DFT results

[HSE06@PBE] NaCl, (110) film, about 8 Å thick, with Li for the outermost Na: electron affinity = 2.1 eV
[PBE0] PbSnSe₂ in R3̄m (remark: doubtful: the step to a band edge, which was taken from another method's bands, may not hold here): computed highest occupied to lowest unoccupied eigenvalue gap = 0.114 eV
[HSE06] Si₃CGe₂ in P3m1 (remark: doubtful: the step to a band edge, which was taken from another method's bands, may not hold here): computed highest occupied to lowest unoccupied eigenvalue gap = 0.000 eV
[PBE] MoSiC₂ in R3m, (112̄0) surface plane, 9.3 Å thick: average DOS within approximately ±0.2 eV of the Fermi level = 0.470 states/eV per atom